DFT results

1. PbMn2Br6, Cl dopant on a Br site (next to 3 Mn) in a sheet, substitution level 1/18: r2SCAN+rVV10 E_vac − E_VBM 6.71 eV
2. SrZn2As2, (100) film, film thickness ~8 Å, plane indexed on the ordered lattice: r²SCAN E_vac − E_VBM 3.84 eV
3. Ge2Bi2Se5 in P-3m1, no. 164, sheet, 1L nanosheet: r2SCAN+rVV10 E_vac − E_VBM 5.62 eV
4. CdS in R3m, (11-20) surface, 8.2 Å film: GAM E_vac − E_VBM 6.14 eV [expt.: CdS (phase not stated): ionisation energy 7.26 eV (photothreshold)]
5. ScTiTaO6 (100) surface in P42nm, no. 102, 9.4-Å-thick slab: GAM E_vac − E_VBM 7.55 eV
6. MoO2Cl2 in Cc, no. 9, sheet, 1L nanosheet: TASK E_vac − E_VBM 8.70 eV
7. RhSnTe (110) surface in P21/c, no. 14, 8.8-Å-thick slab: r²SCAN E_vac − E_VBM 4.86 eV
8. Ag2CdP2S6, neutral P antisite on the S site in a sheet, 33 atoms/cell: r²SCAN (remark: doubtful) E_vac − E_VBM 5.91 eV
9. CuCd2InSe4 (010) surface in Cm, no. 8, 6.3-Å-thick slab: r²SCAN E_vac − E_VBM 4.95 eV
10. BaTiO3 (001) surface in P21/m, no. 11, 6.3-Å-thick slab: vdW-DF2 E_vac − E_VBM 5.55 eV
11. InBiTe (010) surface in Pnma, no. 62, 6.7-Å-thick slab: LDA E_vac − E_VBM 4.44 eV
12. monoclinic Lu2O3 in C2/m, (100) surface, 11.2 Å film: r2SCAN+D3(BJ)-ATM E_vac − E_VBM 5.45 eV
13. pyroxene CaZnGe2O6 (001) surface, 7.9-Å-thick slab: r²SCAN E_vac − E_VBM 6.79 eV
14. Rb2CdO2 (001) surface in Pbcn, no. 60, 6.3-Å-thick slab: PBEsol+D3 E_vac − E_VBM 1.89 eV
15. MgLaNO (100) surface in Pca21, no. 29, 14.2-Å-thick slab: AM05 E_vac − E_VBM 3.08 eV
16. Ag3PTe4 (100) surface in Pmn21, no. 31, 13.0-Å-thick slab: HSE03 E_vac − E_VBM 4.74 eV
17. Mo2SSeTe2 in Cm, no. 8, sheet, 1L nanosheet: HSE06+D3 (remark: doubtful) E_vac − E_VBM 5.50 eV
18. TlCdBr3 (010) surface in Pnma, no. 62, 8.2-Å-thick slab: HISS (remark: doubtful: a label or description may not fit the structure that was computed) E_vac − E_VBM 7.49 eV
19. In8Te2Se3S3 in Cm, no. 8, sheet, 1L nanosheet: rVV10 (remark: doubtful) E_vac − E_VBM 5.58 eV
20. AuGaS2 (010) surface in Cc, no. 9, 8.4-Å-thick slab: HSE06 E_vac − E_VBM 6.43 eV
21. Ga5AlN3As3 (10-10) surface in P31m, no. 157, 5.3-Å-thick slab: PBEsol E_vac − E_VBM 5.08 eV
22. Al3AsSb2 (100) surface in I-4m2, no. 119, 8.5-Å-thick slab: PBEsol E_vac − E_VBM 4.92 eV
23. Cs2PdI2Cl4 in I4/mmm, (100) surface, 16.1 Å film: HSE06 E_vac − E_VBM 7.09 eV
24. Ga2I3 (100) surface in P21/c, no. 14, 12.8-Å-thick slab: BEEF-vdW E_vac − E_VBM 5.86 eV